DFT results

| crystal | symmetry | system | functional | result |
|---|---|---|---|---|
| Li₂InCl₃ | Immm, orthorhombic | - | GGA-PBEsol | mean electronic relative permittivity 3.982; long-wavelength refractive index (mean over directions) 1.996 |
| tantalum monophosphide | I4₁md, tetragonal | +1.6% biaxial strain in the (001) plane | r²SCAN | lowest optical phonon at the zone centre (negative if imaginary) 138.3 cm⁻¹ |